DFT results

According to SevenNet-l3i5 (machine-learned potential), TiZrClF5 (I4mm, No. 107) (remark: not the ground state; doubtful: the cell and its end members may not have kept one structure) has an E_mix (ref. ZrTiF6 and ZrTiCl6, both Fm-3m) of 12.18 meV atom⁻¹.